We ran HSE06 on Ta on Hf's site near the interface of monoclinic HfO2(001) on amorphous SiO2 (1.0 Å into the monoclinic HfO2 from interface 2, at a site bonded to 7 O) (remark: one site in one model; this method missed its lab check) and found that its disproportionation energy U_eff for 2 D^q → D^(q+1) + D^(q−1), q = 0 is 0.82 eV. When an O vacancy holding one H (charge 0; as H on metal; the missing O was bonded to 4 Zn; nearest metals Zn at 1.9 Å, Zn at 2.0 Å, Zn at 2.1 Å, Zn at 2.4 Å and Zn at 3.6 Å) in amorphous oxide of Ga and Zn in the atomic ratio 1:5 is calculated with HSE06 (remark: not checked against measurements; a learned potential made the glass), the energy of charge state q minus the mean energy of states q−1 and q+1 (q is never stable when positive) is 1.06 eV. We ran HSE06-D3(BJ)//r2SCAN+rVV10 with a ωB97M-V cluster correction on the reaction N-SiH(NH2)2* + NH3 → N-Si(NH2)3* + H2 (co-reactant's ligand exchange; following N-H* + SiH2Cl2 → N-SiH2Cl* + HCl and then N-SiH2Cl* + NH3 → N-SiH2(NH2)* + HCl and then N-SiH2(NH2)* + NH3 → N-SiH(NH2)2* + H2; the grafted Si is bonded to one NH of the surface) on β-Si3N4(0001) with NH2 at 6.0 × 10¹⁴ cm⁻² and NH at 6.0 × 10¹⁴ cm⁻² (1.50 nm² cell) (remark: not checked against measurements) and found that its adsorption energy prior to reaction (negative values indicate binding) is -0.35 eV, its E(separated products) − E(separated reactants) is -0.48 eV, its energy change on going from infinitely separated reactants to surface-bound products, before any desorb is -0.56 eV and its ΔE_des (gaseous product) is 0.08 eV. When germanium-site magnesium in hexagonal GeO2 (net spin 1 μB at charge +1 and 0 μB at charge 0) is calculated with HISS (remark: it has rearranged away from the named sites; the same atoms are lower as another defect; such values missed their lab check), the luminescence band width at 0 K for capture of an electron by the defect with charge +1 is 0.62 eV and the full width at half maximum of the emission band at 0 K for hole capture at charge 0 is 0.59 eV. When sulfur at an interstitial site in CoSi (P2_13) (under 1 bar each of H2S and H2, if no compound forms) is calculated with r²SCAN (remark: not checked against measurements; the small cell strains the interstitial, raising its energy), the log10 of the equilibrium concentration of dissolved S in atoms per host atom at 100 °C is -100.4, the log10 of the equilibrium concentration of dissolved S in atoms per host atom at 400 °C is -56.9 and the log10 of the equilibrium concentration of dissolved S in atoms per host atom at 800 °C is -36.5. We ran rev-vdW-DF2 on the band of the C-C stretch of C bonded to two C and two Mo (mixed with the bend of CH bonded to two C and two Mo; C-C stretch of CH bonded to two C and Mo; one mode per cell) at the reacting site after the step C5H5* → C5H4* + H* (earlier: Cp is adsorbed alone) on clean Mo(110) (1.1 nm² cell) (remark: such values missed their lab check in r2SCAN+rVV10; the product may have lower forms) and found that its harmonic vibrational frequency is 1246 cm-1. We ran HSE06 on a Si dangling bond (backed by three Si, a centre of the Pb family) near the interface of SiO2 on a Si(001) substrate (0.9 Å into the Si from interface 1, total charge 0, reaction: Si• + H2 → Si-H + H) (remark: one path at one site in one model; the released atom ends up bonded, not free; this method missed its lab check) and found that its forward energy barrier is 0.51 eV. We ran r²SCAN on antimony-site silicon in GaSb-I (charge -1, Td symmetry, atom: the defect's Si, with 4 Ga as neighbours) and found that its largest principal self-force constant with all other atoms frozen is 10.6 eV/Å², its on-site IFC (intermediate axis, other atoms fixed) is 10.6 eV/Å² and its on-site IFC (softest axis, other atoms fixed) is 10.6 eV/Å². We ran PBE0-D3(BJ)/SMD//B3LYP-D4 on the aqueous cleavage of the Si-O bond of Si(OH)3-OB(OH)3⁻ (a cluster model of borosilicate glass) by HF2⁻ with NH4⁺ (3 further explicit waters, etchant at 1 mol/L, its parts already together, associative path) (remark: this method missed its lab check) and found that its activation free energy at 25 °C (largest rise from the reactants or any earlier minimum) is 49.4 kJ/mol and its log₁₀(k_TST/s⁻¹) per bond (25 °C, [preassociated etchant] = 1 M) is 4.1. We ran r²SCAN on PtAl2 (Fm-3m) (fluorite-type structure, in shear on (111) along [-1-12], other stresses relaxed) and found that its relative change in shear-plane spacing at 1.4% shear strain is 0.0 %, its relative change in shear-plane spacing at 3.5% shear strain is -0.1 %, its relative change in shear-plane spacing at 7% shear strain is -0.6 % and its relative change in shear-plane spacing at 8.8% shear strain is -1.1 %. When rock salt GaN with As on 2.08% of the anion sites (stress-free, Ga48N47As cell) is calculated with r2SCAN+rVV10, the ECN of Ga is 5.9, the d_mean(Ga), bond length is 2.113 angstrom, the ECN of N is 5.9, the d_mean(N), bond length is 2.111 angstrom, the ECN of As is 6.0 and the d_mean(As), bond length is 2.323 angstrom. We ran r2SCAN+rVV10 on the reaction O-H* + O-Ga(OH)2* → (O)2Ga(OH)* + H2O (condensation; following O-H* + GaMe3 → O-GaMe2* + CH4 and then O-GaMe2* + H2O → O-GaMe(OH)* + CH4 and then O-GaMe(OH)* + H2O → O-Ga(OH)2* + CH4; the grafted Ga is bonded to one O and one OH of the surface) on amorphous SiO2 with 4.1 OH per nm² (1.45 nm² cell) (remark: one patch of a glass that a learned potential made) and found that its highest occupied orbital energy E_HOMO of the unreacted slab (vacuum level at zero) is -7.64 eV, its energy of the slab's lowest unoccupied state relative to the vacuum level before reaction is -1.74 eV and its change in the supercell dipole moment along the outward surface normal from the pre-reaction surface to the TS is 0.00 e Å. When magnesium-site boron neighboring an oxygen vacancy in rock-salt MgO (charge +2, spin 1/2, about Cs symmetry, nucleus: O with 6 Mg at 2.08 to 2.13 Å, 2.08 Å from the atom with the most spin, mean of 2 alike) is calculated with HSE06, the integrated p spin density inside the atomic PAW sphere is 0.015 electrons. When Zn on Ga's site next to a vacancy of Ga in wurtzite GaN (P63mc) (net spin 1 μB at charge +1 and 0 μB at charge 0) is calculated with r²SCAN (remark: the same atoms are lower as another defect; such energies were too low in their lab check), the vertical optical emission energy, conduction band to defect, charge +1 before capture is 1.23 eV, the E_opt (vertical), electron photoionization to the conduction band from charge 0 is 2.11 eV, the vertical emission energy for radiative hole capture at charge state 0 is 0.25 eV and the vertical hole photoionization energy of the defect in charge state +1 is 1.13 eV. When the insertion channel of the gas-phase SiF2 + NiCl2 reaction leading to Ni(SiClF2)Cl is calculated with ωB97X-D3(BJ), the first reactant's reacting Ni–Cl bond length is 2.07 angstrom, the Mayer's bond order for the reacting nickel-chlorine bond in the first-listed reactant is 1.15 and the Hirshfeld charge q_Ni in reactant 1 is 0.41 e. We ran r2SCAN on HSE06 geometries on aluminum-site technetium in α-Al2O3 (charge +2, spin 1, about C1 symmetry, nucleus: O with 3 Al at 1.91 to 2.07 Å and 1 Tc at 1.99 Å, 1.99 Å from the atom with the most spin) and found that its ¹⁷O nuclear quadrupole coupling e²Qq/h is 3.12 MHz and its spin-up minus spin-down electron count in the atom's Voronoi cell is 0.041 electrons. When the transition state of the gas-phase protolysis RhCp(CO)2 + HBr → RhBr(CO)2 + CpH (singlet path) is calculated with ωB97X-D3(BJ), the imaginary frequency magnitude is 1154 cm-1 and the Hirshfeld group charge Q of the atoms originating from the first reactant is 0.42 e. We ran PBEsol on (Y, P) co-doped monoclinic HfO2 (P21/c) with 3.12% Y and 3.12% P on the cation sites (stress-free, one quasi-random Hf30YPO64 cell) (remark: not checked against measurements) and found that its calculated E_gap (counting any defect levels) is 4.05 eV. When bare InP(110) following hydrogen adsorption, 10.9 × 10¹⁴ cm⁻² H added (1.47 nm² cell) is calculated with r2SCAN+rVV10 (remark: a rebuilt layer, which a real surface needn't reach), the Q_Bader (mean) of added H bound to 1 P is -0.49 e and the mean H-P bond length for added hydrogen bonded to 1 P is 1.415 angstrom. We ran r2SCAN+rVV10 on a gain peak (mostly the antisymmetric deformation of CH3 bonded to N; the lower in wavenumber of 2 such) in the infrared difference spectrum (after less before, reacting groups only, field normal to the surface, 20 cm-1 line width) of the step Ge-H* + Hf(NMe2)4 → Ge-Hf(NMe2)3* + HNMe2 on hydrogen-terminated germanium (111) with one hydrogen atom on every surface atom (1.2 nm² cell) (remark: not checked against measurements; the product may have lower forms) and found that its IR intensity gain per cell, expressed as a single line of equal peak height is 11 km/mol. When Si3Ge in the P-4m2 structure with 1.04% substitution of Si by Bi (3.8×10²⁰ cm⁻³) (ordered alloy, periodic array of neutral dopants, site beside 2 Si and 2 Ge, at the undoped r2SCAN lattice, site symmetry mm2, no spin-orbit coupling) is calculated with LAK on r2SCAN geometries (remark: not checked against measurements; another form is close in energy, and other methods may prefer it; the sampled k-points may miss some valleys), the EF − EC is 0.246 eV. When nitrogen at an interstitial site neighboring an aluminum vacancy in Pt2Al3 (P-3m1) (vacancy on the 1a Al site) is calculated with r²SCAN (remark: only metastable, as the same atoms are lower as a pair), the point-defect relaxation volume from a 180-site supercell calculation is 5.4 Å3, the separation between the defect atom and its nearest Al neighbour is 1.84 angstrom, the N–vacancy-centre distance is 2.44 angstrom and the Bader net charge of the nitrogen atom forming the defect is -2.08 e. We ran HSE06 on r2SCAN geometries on a Zn atom (bonded to 4 O; 3.37 Å from the defect) at interstitial H (charge +1; as a hydroxyl; nearest metals Ga at 2.4 Å, Zn at 2.5 Å, In at 2.6 Å, In at 2.8 Å and Zn at 3.4 Å) in amorphous In-Ga-Zn oxide (In:Ga:Zn = 1:4:1) (remark: such values missed their lab check; a learned potential made the glass) and found that its ⁶⁷Zn quadrupolar coupling constant C_Q is 30.4 MHz. We ran rev-vdW-DF2 on [CH3][N]1[Si]2[N]([CH3])[C]12[CH3] adsorbed on Ni(111) and found that its q_Bader(ads) is 0.74 e, its ΔΦ_ads at an area of 0.85 nm² per adsorbate is -2.34 eV and its ω_max of the adsorbate (harmonic) is 3053 cm-1.